DFT results

Calculations on gaseous MoCl3(NCMe) (name: (acetonitrile)trichloromolybdenum) with ωB97X-D3(BJ) yield a maximum Cl-Mo-N angle of 157 degrees. With ωB97X-D3(BJ), we obtain for gaseous MoCl3(NEtMe)⁺ (doublet, cation of: trichloro(ethylmethylamido)molybdenum) a maximum Cl-Mo-N angle of 112 degrees. Calculations on gaseous MoCl3(NEt2)⁻ (quartet, anion of: trichloro(diethylamido)molybdenum) with ωB97X-D3(BJ) yield a maximum Cl-Mo-N angle of 125 degrees. Calculations on gaseous MoCl5(NMe3)⁻ (triplet, anion of: pentachloro(trimethylamine)molybdenum) with ωB97X-D3(BJ) yield a maximum Cl-Mo-N angle of 176 degrees. Calculations on gaseous MoCl4(NEt2)⁻ (triplet, anion of: tetrachloro(diethylamido)molybdenum) with ωB97X-D3(BJ) yield a maximum Cl-Mo-N angle of 109 degrees. With ωB97X-D3(BJ), we obtain for gaseous MoCl4(NCMe)2⁺ (doublet, cation of: bis(acetonitrile)tetrachloromolybdenum) a maximum Cl-Mo-N angle of 179 degrees and a N–Mo–N angle of 91 degrees. Calculations on gaseous MoCl4(NEtMe) (name: tetrachloro(ethylmethylamido)molybdenum) with ωB97X-D3(BJ) yield a maximum Cl-Mo-N angle of 117 degrees.